tantalum monophosphide (Fm-3m) was studied in LDA, where its density of states within about 0.2 eV of the Fermi level equals 0.691 states/eV per atom and its mean Fermi velocity equals 7.143 10⁵ m/s.
Within r²SCAN, Li3Cu3P2S8 (P1) is found to have a volume of 18 Å³/atom.
Within GGA-PBEsol, the Fe-Pt-Cu-Ni compound FePtCuNi2 (Cm) (R3m chemical order, 40% hetero-pairs) is found to have a density of 11.98 g/cm³ and a mean distance to the nearest neighbour of 2.485 Å.
the Ho-Fe-Cu compound HoFe3Cu2 (P6/mmm) was studied in BEEF-vdW, where its volume equals 15 Å³/atom.
CuGeF4 (C2/c) (pressurized to 3 GPa) was studied in HSE, where its largest spin moment on one atom equals 0.825 μB.
Ba2PbMoO6 (barium lead molybdenum oxide) (I4/m) was studied in HSE12, where its calculated band gap equals 2.7 eV.
Sn2Pb2GeSTe4 (Imm2) ((001) biaxial strain, ε_∥ = +1%, ε_⊥ = 0) was studied in r²SCAN, where its hole mass (harmonic mean over directions) equals 0.107 m_e, its energy relative to the unstrained cell equals 1.932 meV/atom and its mean in-plane stress, positive in tension equals 1.035 GPa.
Within DD-r2SCANH, CS14 (R-3m) (at 1.5 GPa) is found to have a calculated smallest direct gap of 3.944 eV.